DFT results

At the HSE06@PBE level, a freestanding sheet of GaTe shows a calculated Eg of 2.05 eV.
At the r2SCAN meta-GGA level, wurtzite BN(11-20) surface (3.8 Å slab) shows a calculated Eg of 2.69 eV. When bulk BN (hexagonal, P63/mmc) is measured, the band gap is 6.4 eV (approximate).